compound & symmetry & functional & plasma energy [eV] & rms Fermi velocity ⟨v_F²⟩^(1/2) [×10⁵ m/s] & λ × ρ$_0$ [×10⁻¹⁶ Ω m²] & min. plasma freq. [eV] & maximum plasma energy ħω_p [eV] & resistivity–mean free path product along the best axis [×10⁻¹⁶ Ω m²] \\
\hline
CaRhSi4 & C2/m & r2SCAN & 3.73 & 5.63 & 21.0 & 2.86 & 4.17 & 16.7 \\